First-principles data

Q: What does GGA-PBEsol give for monoclinic HfO₂?
A: The ΔE (vs. Pca21 phase) is -21.43 meV per atom.